DFT results

According to DFT-r2SCAN, ordered RhIn₀.₂Al₀.₈ (P4/mmm) has a volume-normalised absorption cross-section of a small spherical particle in water over 400–700 nm of 19 μm²/μm³ and a volume-normalised absorption cross-section of a small spherical particle in water over 700–1350 nm of 6.0 μm²/μm³.

According to DFT-r2SCAN, Nb₅Al₃ (I4/mcm) has a volume-normalised absorption cross-section of a small spherical particle in water over 400–700 nm of 12 μm²/μm³ and a volume-normalised absorption cross-section of a small spherical particle in water over 700–1350 nm of 4.4 μm²/μm³.